First-principles data

crystal & system & theory & remark & theoretical electronic band gap [eV] \\
\hline
ScGeBiTe4 & sheet & GW (G0W0 from PBEsol) & doubtful: the step to a band edge, which was taken from another method's bands, may not hold here & 1.41 \\